First-principles data

diamond cubic silicon, complex of interstitial oxygen and selenium on a lattice site, charge +1, Cs symmetry, local vibrational mode: the highest of 2, an asymmetric Si-O-Si stretch / HSE06 at r²SCAN's lattice / vibrational wavenumber in the harmonic approximation using a cell with 64 sites and a single k point: 1144 1/cm